According to r2SCAN, C on Al's site next to interstitial H in α-Al2O3 [R-3c] (charge 0, atom: Al with 6 O at 1.77 to 2.23 Å, 2.7 Å from the defect) has a ground-state Bader charge of Al of 2.51 e and a shift in the QTAIM atomic charge of Al from its value in the defect-free crystal of 0.00 e.